formula & case & theory & remark & core-level Hf 4f7/2 binding-energy shift (relative to Hf bonded to 4 O in gaseous Hf(OMe)4) [eV] \\
\hline
hydroxylated m-HfO$_{2}$($\bar{1}$11) slab with 2.3 singly coordinated and 2.3 bridge-bonded OH groups per nm² of surface & Hf atom (in C3H9HfO3; bonded to 3 O, and to 2 O of the surface) of the adsorbed product of the step O-H* + Hf(OMe)4 → O-Hf(OMe)3* + MeOH, adsorption density 0.76 nm⁻² & PBEsol ΔSCF on r2SCAN+rVV10 geometries & not checked against measurements; the product may have lower forms; less sure for a transition metal in a compound & -0.22 \\